crystal	space group	system	method	remark	result
2H-aluminum nitride	-	Y_Al–Zn_Al complex, charge 0, spin 1/2, about Cs symmetry, nucleus: N with 4 Al at 1.85 to 1.91 Å, 2.85 Å from the atom with the most spin, mean of 2 alike	DD-PBE0 on HSE06 geometries	-	¹⁴N Fermi contact hyperfine constant 0.76 MHz; axial part b of the ¹⁴N hyperfine interaction (A∥ = a_iso + 2b) 1.45 MHz; C_Q(¹⁴N) -0.33 MHz; local spin population from Voronoi analysis 0.023 electrons
wurtzite gallium nitride	-	F_N–Mg_Ga complex, charge 0, spin 1/2, about C1 symmetry, nucleus: N with 4 Ga at 1.93 to 1.95 Å, 1.95 Å from the atom with the most spin	HSE	this charge is never the stable one	¹⁴N Fermi contact hyperfine constant 33.9 MHz; axial part b of the ¹⁴N hyperfine interaction (A∥ = a_iso + 2b) 3.54 MHz; C_Q(¹⁴N) -0.09 MHz; local spin population from Voronoi analysis 0.079 electrons; s-projected spin magnetization within the atom's PAW sphere 0.011 electrons; net p-electron spin within the atom's projector augmented-wave sphere 0.046 electrons
BN	F-43m	Ni on B's site, charge +1, spin 1, about Cs symmetry, nucleus: N with 4 B at 1.55 to 1.57 Å, 3.97 Å from the atom with the most spin, mean of 2 alike	PBEsol on HSE06 geometries	-	¹⁴N Fermi contact hyperfine constant 2.19 MHz; axial part b of the ¹⁴N hyperfine interaction (A∥ = a_iso + 2b) 0.81 MHz; C_Q(¹⁴N) -0.15 MHz; local spin population from Voronoi analysis 0.024 electrons